DFT results

Crystal & System & Theory & Remark & Result \\
\hline
Cl_Cu at the metastable Σ5 (310)[001] STGB in θ-CuAl$_2$ & 1 solute atom per 0.91 nm² & RPBE & not checked against measurements; a lower structure may exist; may depend strongly on the coverage; the solute relaxes over 1 Å off that site & segregation energy from its most stable form, off the lattice sites beside an empty Cu site, in bulk CuAl2 (negative if bound) (most stable site) -1.66 eV \\
Cl substituting for Cu at the coincidence interface of Al-terminated θ-CuAl$_2$(001) with N-terminated WC-type TaN(0001) & substitutional solute on the Cu sublattice at 2.1 Å from the interfacial plane, 1.08 nm² per solute, 3:15 supercell matching, rotation 15°, in-plane strain in TaN of 0.1% and -3.7% & r²SCAN & not checked against measurements; an idealized interface, with no sites tried inside the TaN & segregation energy from its most stable form, off the lattice sites beside an empty Cu site, in bulk CuAl2 (negative if bound) -1.71 eV \\